Crystal, Symmetry, System, Functional, ¹⁷O quadrupolar coupling constant C_Q [MHz], Voronoi atomic spin population ρ [electrons]
monoclinic HfO2, P21/c, "C on O's site next to Sc on Hf's site, charge +2, spin 1/2, on the O site with 3 Hf at a mean 2.08 Å, about C1 symmetry, nucleus: O with 4 Hf at 2.11 to 2.29 Å, 2.54 Å from the atom with the most spin", r²SCAN on HSE06 geometries, -1.00, 0.023